First-principles data

We ran PBE on orthorhombic ZrGeH$_3$ (Cmcm, orthorhombic) and found that its mean density of states in a window of roughly ±0.2 eV centred on E$_F$ is 0.147 states/eV per atom.

We ran rev-vdW-DF2 on hexagonal Mn$_3$Ni$_3$AsP$_2$ (P-6, hexagonal) ((0001) plane strained biaxially by +1.2%) and found that its mean density of states in a window of roughly ±0.2 eV centred on E$_F$ is 0.669 states/eV per atom, its spin polarization near the Fermi level is -64.73 % and its highest spin moment of any atom is 2.304 μB.

When hexagonal Ti$_2$InC (P6$_3$/mmc, hexagonal) (at 9 GPa) is calculated with LDA (VWN), the mean density of states in a window of roughly ±0.2 eV centred on E$_F$ is 0.301 states/eV per atom.

When Ba2ZrNbO6 (P4/mmm) is calculated with vdW-DF-C09, the mean density of states in a window of roughly ±0.2 eV centred on E$_F$ is 0.257 states/eV per atom.

When orthorhombic Ru$_2$Rh (Cmcm, orthorhombic) is calculated with WC, the mean density of states in a window of roughly ±0.2 eV centred on E$_F$ is 0.841 states/eV per atom.

We ran GFN1-xTB (tight binding) on an atomically thin sheet of NbS$_2$ (biaxial strain ε$_∥$ = +3%) and found that its mean density of states in a window of roughly ±0.2 eV centred on E$_F$ is 1.553 states/eV per atom, its strain-induced change in total energy is 14.61 meV/atom and its average in-plane stress (tensile positive) is 2.281 N/m.

When hcp Cu (P63/mmc) (started as hcp) is calculated with r2SCAN+D3(BJ), the mean density of states in a window of roughly ±0.2 eV centred on E$_F$ is 0.318 states/eV per atom and the ⟨v$_F$⟩ is 10.01 10⁵ m/s.

We ran PBE on monoclinic BaCaBi$_2$Sb$_2$ (Cm, monoclinic) and found that its mean density of states in a window of roughly ±0.2 eV centred on E$_F$ is 0.494 states/eV per atom.

We ran PBE+D3(BJ) on BiNbTe4 (P-6m2) and found that its mean density of states in a window of roughly ±0.2 eV centred on E$_F$ is 0.859 states/eV per atom.

When Zn3As2 (Pn-3m) (on the lattice of Zn3P2) is calculated with r2SCAN, the mean density of states in a window of roughly ±0.2 eV centred on E$_F$ is 0.099 states/eV per atom.

When orthorhombic ZnPb (Pmma, orthorhombic) is calculated with PBEsol, the mean density of states in a window of roughly ±0.2 eV centred on E$_F$ is 0.422 states/eV per atom and the ⟨v$_F$⟩ is 10.60 10⁵ m/s.

When monoclinic BaZrFe$_4$P$_4$ (C2/m, monoclinic) ((100) plane strained biaxially by +1.6%) is calculated with PBEsol, the mean density of states in a window of roughly ±0.2 eV centred on E$_F$ is 0.654 states/eV per atom.